{"formula": "ZnMg₂SeS₂", "sg": "Cmc2₁", "case": "temperature: 300", "xc": "HSE06 hybrid DFT", "lattice thermal conductivity in its best direction at 300 K by the Boltzmann equation in HSE06 [W/(m K)]": 13.00, "mean lattice thermal conductivity with one isotope of each element at 300 K by the Boltzmann equation in HSE06 [W/(m K)]": 11.80, "share of the heat-carrying phonons' scattering that is by four-phonon collisions at 300 K by the Boltzmann equation in HSE06 [%]": 8.9, "free path beyond which half of the heat is carried at 300 K by the Boltzmann equation in HSE06 [nm]": 131.0, "lattice thermal conductivity along a at 300 K by the Boltzmann equation in HSE06 [W/(m K)]": 10.48, "lattice thermal conductivity along b at 300 K by the Boltzmann equation in HSE06 [W/(m K)]": 10.71}
{"formula": "AlAgTe₂", "sg": "I4̄2d", "case": "temperature: 300", "xc": "HSE06 hybrid DFT", "lattice thermal conductivity in its best direction at 300 K by the Boltzmann equation in HSE06 [W/(m K)]": 2.00, "mean lattice thermal conductivity with one isotope of each element at 300 K by the Boltzmann equation in HSE06 [W/(m K)]": 1.97, "share of the heat-carrying phonons' scattering that is by four-phonon collisions at 300 K by the Boltzmann equation in HSE06 [%]": 22.0, "free path beyond which half of the heat is carried at 300 K by the Boltzmann equation in HSE06 [nm]": 89.2, "lattice thermal conductivity along a at 300 K by the Boltzmann equation in HSE06 [W/(m K)]": 2.00, "lattice thermal conductivity along b at 300 K by the Boltzmann equation in HSE06 [W/(m K)]": 2.00}
{"formula": "CuCd2GaTe4", "sg": "I-42m", "xc": "HSE06 hybrid DFT", "lattice thermal conductivity in its best direction at 300 K by the Boltzmann equation in HSE06 [W/(m K)]": 4.27}
{"formula": "SmAgO2", "sg": "R-3m", "xc": "HSE06 hybrid DFT", "lattice thermal conductivity in its best direction at 300 K by the Boltzmann equation in HSE06 [W/(m K)]": 19.79}
{"formula": "BaSiN₂", "sg": "Cmce", "xc": "HSE06 hybrid DFT", "lattice thermal conductivity in its best direction at 300 K by the Boltzmann equation in HSE06 [W/(m K)]": 8.75}
{"formula": "BaTiP₂O₈", "sg": "C2/c", "case": "temperature: 300", "xc": "HSE06 hybrid DFT", "lattice thermal conductivity in its best direction at 300 K by the Boltzmann equation in HSE06 [W/(m K)]": 2.46, "mean lattice thermal conductivity with one isotope of each element at 300 K by the Boltzmann equation in HSE06 [W/(m K)]": 1.74, "share of the heat-carrying phonons' scattering that is by four-phonon collisions at 300 K by the Boltzmann equation in HSE06 [%]": 17.3, "free path beyond which half of the heat is carried at 300 K by the Boltzmann equation in HSE06 [nm]": 2.2, "lattice thermal conductivity along a at 300 K by the Boltzmann equation in HSE06 [W/(m K)]": 1.18, "lattice thermal conductivity along b at 300 K by the Boltzmann equation in HSE06 [W/(m K)]": 2.46}
{"formula": "ilmenite-type MgGeO₃", "sg": "R3̄", "case": "temperature: 300", "xc": "HSE06 hybrid DFT", "lattice thermal conductivity in its best direction at 300 K by the Boltzmann equation in HSE06 [W/(m K)]": 17.52, "mean lattice thermal conductivity with one isotope of each element at 300 K by the Boltzmann equation in HSE06 [W/(m K)]": 16.77, "share of the heat-carrying phonons' scattering that is by four-phonon collisions at 300 K by the Boltzmann equation in HSE06 [%]": 3.0, "free path beyond which half of the heat is carried at 300 K by the Boltzmann equation in HSE06 [nm]": 62.6, "lattice thermal conductivity along a at 300 K by the Boltzmann equation in HSE06 [W/(m K)]": 17.52, "lattice thermal conductivity along b at 300 K by the Boltzmann equation in HSE06 [W/(m K)]": 17.52}
{"formula": "FeMg₃O₄", "sg": "C2/m", "case": "temperature: 300", "xc": "HSE06 hybrid DFT", "remark": "without scattering by spins", "lattice thermal conductivity in its best direction at 300 K by the Boltzmann equation in HSE06 [W/(m K)]": 21.19, "mean lattice thermal conductivity with one isotope of each element at 300 K by the Boltzmann equation in HSE06 [W/(m K)]": 18.81, "lattice thermal conductivity along a at 300 K by the Boltzmann equation in HSE06 [W/(m K)]": 18.85, "lattice thermal conductivity along b at 300 K by the Boltzmann equation in HSE06 [W/(m K)]": 15.58, "lattice thermal conductivity along c at 300 K by the Boltzmann equation in HSE06 [W/(m K)]": 20.03}
{"formula": "CdSiAsP", "sg": "I212121", "xc": "HSE06 hybrid DFT", "lattice thermal conductivity in its best direction at 300 K by the Boltzmann equation in HSE06 [W/(m K)]": 9.84, "rise in the lattice thermal conductivity in HSE06 at 300 K with one isotope of each element [%]": 1.64}
{"formula": "BaW2O6", "sg": "C2/m", "case": "temperature: 300", "xc": "HSE06 hybrid DFT", "lattice thermal conductivity in its best direction at 300 K by the Boltzmann equation in HSE06 [W/(m K)]": 6.82, "mean lattice thermal conductivity with one isotope of each element at 300 K by the Boltzmann equation in HSE06 [W/(m K)]": 5.34, "share of the heat-carrying phonons' scattering that is by four-phonon collisions at 300 K by the Boltzmann equation in HSE06 [%]": 6.9, "free path beyond which half of the heat is carried at 300 K by the Boltzmann equation in HSE06 [nm]": 18.4, "lattice thermal conductivity along a at 300 K by the Boltzmann equation in HSE06 [W/(m K)]": 6.81, "lattice thermal conductivity along b at 300 K by the Boltzmann equation in HSE06 [W/(m K)]": 6.24}
{"formula": "BeZnTe₂", "sg": "I4̄2d", "case": "temperature: 300", "xc": "HSE06 hybrid DFT", "lattice thermal conductivity in its best direction at 300 K by the Boltzmann equation in HSE06 [W/(m K)]": 16.53, "mean lattice thermal conductivity with one isotope of each element at 300 K by the Boltzmann equation in HSE06 [W/(m K)]": 17.17, "share of the heat-carrying phonons' scattering that is by four-phonon collisions at 300 K by the Boltzmann equation in HSE06 [%]": 8.9, "free path beyond which half of the heat is carried at 300 K by the Boltzmann equation in HSE06 [nm]": 190.7, "lattice thermal conductivity along a at 300 K by the Boltzmann equation in HSE06 [W/(m K)]": 16.53, "lattice thermal conductivity along b at 300 K by the Boltzmann equation in HSE06 [W/(m K)]": 16.53}
{"formula": "ZnCaF₄", "sg": "I4₁/a", "case": "temperature: 300", "xc": "HSE06 hybrid DFT", "lattice thermal conductivity in its best direction at 300 K by the Boltzmann equation in HSE06 [W/(m K)]": 2.51, "mean lattice thermal conductivity with one isotope of each element at 300 K by the Boltzmann equation in HSE06 [W/(m K)]": 2.35, "share of the heat-carrying phonons' scattering that is by four-phonon collisions at 300 K by the Boltzmann equation in HSE06 [%]": 14.6, "free path beyond which half of the heat is carried at 300 K by the Boltzmann equation in HSE06 [nm]": 5.3, "lattice thermal conductivity along a at 300 K by the Boltzmann equation in HSE06 [W/(m K)]": 2.51, "lattice thermal conductivity along b at 300 K by the Boltzmann equation in HSE06 [W/(m K)]": 2.51}
{"formula": "OsAl3", "sg": "P42/mnm", "xc": "HSE06 hybrid DFT", "lattice thermal conductivity in its best direction at 300 K by the Boltzmann equation in HSE06 [W/(m K)]": 12.26}
{"formula": "ordered Ga₀.₅Al₀.₅Sb", "sg": "R3m", "xc": "HSE06 hybrid DFT", "lattice thermal conductivity in its best direction at 300 K by the Boltzmann equation in HSE06 [W/(m K)]": 44.12}
{"formula": "ZrCuKSe₃", "sg": "Cmcm", "xc": "HSE06 hybrid DFT", "lattice thermal conductivity in its best direction at 300 K by the Boltzmann equation in HSE06 [W/(m K)]": 1.96, "rise in the lattice thermal conductivity in HSE06 at 300 K with one isotope of each element [%]": 0.47}
{"formula": "Sc₂BaF₈", "sg": "C2/m", "case": "temperature: 300", "xc": "HSE06 hybrid DFT", "lattice thermal conductivity in its best direction at 300 K by the Boltzmann equation in HSE06 [W/(m K)]": 2.94, "mean lattice thermal conductivity with one isotope of each element at 300 K by the Boltzmann equation in HSE06 [W/(m K)]": 2.47, "share of the heat-carrying phonons' scattering that is by four-phonon collisions at 300 K by the Boltzmann equation in HSE06 [%]": 8.0, "free path beyond which half of the heat is carried at 300 K by the Boltzmann equation in HSE06 [nm]": 5.2, "lattice thermal conductivity along a at 300 K by the Boltzmann equation in HSE06 [W/(m K)]": 2.64, "lattice thermal conductivity along b at 300 K by the Boltzmann equation in HSE06 [W/(m K)]": 2.07}